Simulation summary

r2SCAN gives Zn2CuSr2Sb3 in #194 (pressure: 2 GPa) a volume strain ε_V of -3.710 %.